crystal  system  functional  remark  contact hyperfine coupling to the Zn-67 nucleus [MHz]  zinc-67 principal hyperfine parameter A of smallest magnitude [MHz]  intermediate-magnitude ⁶⁷Zn A-tensor principal component [MHz]  ⁶⁷Zn hyperfine coupling Azz (largest-magnitude principal value) [MHz]
underdense amorphous InGaZnO4 of density 5.24 g/cm³  Zn atom (neighbours O at 1.88, 1.92, 2.07 and 2.18 Å; H at 1.74 Å; nearest metal Zn at 2.72 Å; 1.74 Å from the defect) at an O vacancy holding two H (charge +1; as two H on metals; the missing O was bonded to 2 In and 2 Zn; nearest metals In at 2.0 Å, In at 2.2 Å, Zn at 2.2 Å, Zn at 2.3 Å and Ga at 3.4 Å)  LAK on r2SCAN geometries  a learned potential made the glass; the isotropic part lacks core polarization; this form is never the stable one in HSE06  -52.2  -38.2  -46.2  -72.2